With r²SCAN, we obtain for trigonal TiAl4C4 (titanium aluminum carbide) (P-3m1, no. 164) an rms Fermi velocity of 2.42 10⁵ m/s, a plasma frequency for light polarized along a of 1.66 eV, a plasma frequency along the b axis of 1.66 eV and a c-axis plasma frequency of 1.23 eV. Calculations on NaNb5Se8 (C2/m) with r²SCAN yield an rms Fermi velocity of 2.75 10⁵ m/s, a plasma frequency for light polarized along a of 0.93 eV, a plasma frequency along the b axis of 2.56 eV and a c-axis plasma frequency of 1.00 eV. Calculations on hexagonal V2SiC (P63/mmc, no. 194) with r²SCAN yield an rms Fermi velocity of 3.30 10⁵ m/s, a plasma frequency for light polarized along a of 3.56 eV, a plasma frequency along the b axis of 3.56 eV and a c-axis plasma frequency of 3.34 eV. Calculations on orthorhombic intermetallic Rb2Ag3In (Pmma, no. 51) with r²SCAN yield an rms Fermi velocity of 5.89 10⁵ m/s, a plasma frequency for light polarized along a of 2.03 eV, a plasma frequency along the b axis of 2.03 eV and a c-axis plasma frequency of 2.29 eV. Calculations on ε-SnAg3 with r²SCAN yield an rms Fermi velocity of 10.87 10⁵ m/s, a plasma frequency for light polarized along a of 7.03 eV, a plasma frequency along the b axis of 6.36 eV and a c-axis plasma frequency of 6.07 eV. With r²SCAN, we obtain for hexagonal Ti4GaC3 (titanium gallium carbide) (P63/mmc, no. 194) an rms Fermi velocity of 4.58 10⁵ m/s, a plasma frequency for light polarized along a of 3.66 eV, a plasma frequency along the b axis of 3.66 eV and a c-axis plasma frequency of 1.64 eV. With r²SCAN, we obtain for BaMg5Al2 (Immm) an rms Fermi velocity of 6.63 10⁵ m/s, a plasma frequency for light polarized along a of 4.29 eV, a plasma frequency along the b axis of 4.24 eV and a c-axis plasma frequency of 4.03 eV. Calculations on tetragonal intermetallic ZrRh2Au (P4/mmm, no. 123) with r²SCAN yield an rms Fermi velocity of 3.97 10⁵ m/s, a plasma frequency for light polarized along a of 4.39 eV, a plasma frequency along the b axis of 4.39 eV and a c-axis plasma frequency of 3.99 eV. With r²SCAN, we obtain for monoclinic intermetallic Sr3In4Al2 (Cm, no. 8) an rms Fermi velocity of 5.29 10⁵ m/s, a plasma frequency for light polarized along a of 2.43 eV, a plasma frequency along the b axis of 3.05 eV and a c-axis plasma frequency of 2.02 eV. Calculations on rhombohedral Lu2AsTe (R-3m, no. 166) with r²SCAN yield an rms Fermi velocity of 6.77 10⁵ m/s, a plasma frequency for light polarized along a of 4.59 eV, a plasma frequency along the b axis of 4.59 eV and a c-axis plasma frequency of 3.12 eV.